Computed values

According to DFT-PBE, a neutral Co-on-Nb antisite in C15 NbCo₂ [Fd3̄m, no. 227] (24-atom simulation cell) has a density of states within about 0.4 eV of the Fermi energy of 1.526 states/eV per atom, a spin polarization near the Fermi level of -16.07 %, a total magnetic moment per cell of 7.916 μB and a maximum spin magnetic moment on a single atom of 1.289 μB.
At the DFT (LDA) level, a Cl-on-S substitution (site 1 of 3) in trigonal ordered ZrS₁.₅Te₀.₅ [P3m1, no. 156] ((0001) biaxial strain ε_∥ = +3% (ordered-cell indexing), 1 of 12 sublattice sites) (remark: doubtful: the average over energy may be far from the value at the Fermi level itself, and can even change the other way) shows a density of states within about 0.4 eV of the Fermi energy of 0.515 states/eV per atom.